Cu2InAuSn2 in P-4m2
functional: GGA-PBEsol
lowest optical phonon frequency at Γ (imaginary shown as negative): 54.70 1/cm